Simulation summary

With HSE, we obtain for the copper magnesium indium telluride CuMgInTe3 [Cm, monoclinic] a theoretical bandgap energy of 1.42 eV.
In the lab, Bi2CuO4 (phase not stated) shows a band gap of 1.5 eV (photocathode material). Calculations on copper bismuth oxide (Bi2CuO4) [P42/mbc, tetragonal] with r²SCAN yield a theoretical bandgap energy of 1.40 eV.